According to vdW-DF-C09, a (100)-oriented slab of Al1 Co2 Ti1 (~9 Å thick, indexed on the ordered crystal's axes) (remark: doubtful: the cells may be in different spin or electronic states, so their differences needn't come from the stated change) has a work function of 4.08 eV. According to r2SCAN, Al3 Cu1 Ni2 Y3 (10-10) (space group P-62m) (12.1 Å thin film) has a work function of 2.99 eV. According to LDA, Al3 Ni1 Y1 (010) (space group Pnma) (4.0 Å thin film) has a work function of 3.90 eV. At the HSE06 level, a (100)-oriented slab of Ba1 Co1 Ni1 P2 (around 8 angstroms thick, outermost barium swapped out for calcium) shows a work function of 4.15 eV.